DFT results

## NiAs-type MgS (P63/mmc)
r2SCAN+rVV10 results
a-axis lattice thermal conductivity at 300 K (r2SCAN, phonon BTE): 9.78 W/(m K)
phonon thermal conductivity along b at 300 K from r²SCAN Boltzmann transport calculations: 9.78 W/(m K)
c-axis phonon thermal conductivity κ_ph at T = 300 K (Boltzmann transport equation, r²SCAN meta-GGA): 11.34 W/(m K)
κ-weighted median phonon MFP (r2SCAN, BTE, 300 K): 14.4 nm
average LTC at 300 K excluding isotope scattering, from r2SCAN Boltzmann transport calculations: 10.84 W/(m K)
τ_4ph⁻¹/τ_tot⁻¹ for heat-carrying modes (r2SCAN-BTE, T = 300 K): 14.4 %